Calculated properties

formula, space group, system, theory, remark, result
Si, Fd-3m, "V interstitial at the 90° Shockley partial dislocation, Burgers vector 1/6⟨112⟩, line along ⟨110⟩, glide plane (111), core structure: glide set, with the double-period reconstruction, one defect per 15.4 Å of line", DFT-r2SCAN, -, "nearest-neighbor distance of V in bulk, q = +1 2.47 Å; Lowdin charge of V, bulk defect in charge state +1 0.61 e; local magnetic moment of V in the bulk host, charge state +1 (Hirshfeld partitioning) 2.41 μB"
gaseous P(tBu)Cl2, -, name: (tert-butyl)dichlorophosphine, binary-encounter-Bethe (BEB) theory on Hartree-Fock orbitals with an ωB97M-V threshold, this method missed its lab check, maximum total electron-impact ionization cross section 19.5 Å²
gas-phase dissociative ionization e⁻ + V(O)Et3 → VEt3⁺ (rearranged) + O + 2 e⁻, -, -, ωB97M-V//ωB97X-D3(BJ), not checked against measurements, thermodynamic threshold (T = 0 K) 12.57 eV
"non-centrosymmetric orthorhombic ZrO2 (Pca2_1) with a cation-site Al fraction of 12.5%, a compensating O-site vacancy fraction of 3.12% and dopant clustering on adjacent sites", -, "stress-free, Zr28Al4O62 cell, uniform polarization reversal with oxygen crossing the cation planes, through Pbcm", r²SCAN+rVV10, -, mean anion shift relative to the cation sublattice 0.865 Å; path-averaged effective charge of an anion -2.03 e